Simulation summary

K2SrZnBi2 (I-4m2)
functional: HSE06
computed smallest direct gap: 0.24 eV
volumetric mass density: 4.22 g/cm^3

ZrNi2Si2 (I4/mmm)
functional: r2SCAN
r2SCAN resistivity of a square wire of width 8 nm at 300 K: 16.6 μΩ cm

MgSiF6 (R-3)
functional: r2SCAN
average volume per atom: 11 A^3/atom

KBaPS4 (Pnma)
functional: r²SCAN+rVV10
net magnetization: 0.0 μB/atom

AgScSe2 (P-3m1)
functional: r2SCAN
r2SCAN electronic dielectric constant: 10.47

Bi2CdHfO6 (R3)
functional: r2SCAN
volumetric mass density: 9.08 g/cm^3
formation energy ΔE_cp relative to the most competing phases: 44 meV atom⁻¹
E_coh: 4.90 eV/atom

Mg5BeP4 (P-3m1)
functional: r2SCAN
computed Kane energy E_P of the lowest direct interband transition: 0.03 eV

Pb3TiO6 (R3)
functional: r2SCAN
net magnetization: 0.0 μB/atom

Y2O2(SO4) (C2/c)
functional: r2SCAN
formation energy per atom: -3.0 eV/atom

TlBiSF2 (P3m1)
functional: r²SCAN+rVV10
net magnetization: 0.0 μB/atom

Sr3Al4Si2 (P-3m1)
functional: r2SCAN
net magnetization: 0.0 μB/atom

PtB (R-3m)
functional: r2SCAN
formation energy per atom: -0.2 eV/atom

CaGa2As2 (R-3m)
functional: HSE06
computed smallest direct gap: 0.51 eV

(HF)4(ClF) (P21)
functional: HSE06
computed E_gap: 4.3 eV

LiBaYO3 (Cmcm), temperature: 300
functional: r²SCAN+rVV10
highest principal lattice thermal conductivity (LTC) at 300 K from an r2SCAN phonon BTE calculation: 6.38 W/m-K
smallest principal value of the lattice thermal conductivity tensor at 300 K from r²SCAN with van der Waals interactions: 2.77 W/m-K
lattice thermal conductivity anisotropy κ_max/κ_min at 300 K (dispersion-corrected r2SCAN): 2.3
average LTC at 300 K excluding isotope scattering, from r2SCAN Boltzmann transport calculations: 4.58 W/m-K
average frequency-normalised phonon broadening at 300 K from r2SCAN including dispersion interactions: 2.5 %
r2SCAN BTE 4ph share of heat-carrying phonon scattering at T = 300 K: 9 %

MoTcZn (I4mm)
functional: linear response in PBEsol
electron-phonon coupling strength: 1.02

Ho2CuSb4 (P4_2/nmc)
functional: r²SCAN+rVV10
formation energy per atom: -0.8 eV/atom

Li2NiRu3Si2 (R-3m)
functional: r2SCAN
remark: the magnetic order is undecided
largest local moment: 0.48 Bohr magnetons
saturation magnetisation μ_0M_s: 0.12 T
magnitude of the spin polarisation P at the Fermi energy: 27 %
energy of the lowest non-ferromagnetic order relative to the ferromagnetic state: 1.3 meV per magnetic atom

KAlO2 (Ima2)
functional: r²SCAN+rVV10
volumetric mass density: 2.86 g/cm^3
formation energy ΔE_cp relative to the most competing phases: 12 meV atom⁻¹
E_coh: 5.43 eV/atom

LiPd4In3 (Im-3m)
functional: r2SCAN
formation energy per atom: -0.6 eV/atom

LaZnSn (P6_3/mmc)
functional: r²SCAN+rVV10
current spin polarisation (positive for majority spin): 0.0 %
root mean square Fermi velocity: 4.23 10⁵ m/s
smallest principal value of the plasma frequency tensor: 1.38 eV
ρ × λ: 80.5 10⁻¹⁶ Ω m²
minimum ρλ over the transport axes: 70.9 10⁻¹⁶ Ω m²
ρλ along the worst axis: 110.3 10⁻¹⁶ Ω m²

Cu2GeTe3 (Imm2)
functional: r²SCAN+D4
average volume per atom: 26 A^3/atom

Na2S2 (P2_1/c)
functional: r2SCAN
net magnetization: 0.0 μB/atom

Nb2B3 (Cmcm)
functional: r2SCAN
average volume per atom: 10 A^3/atom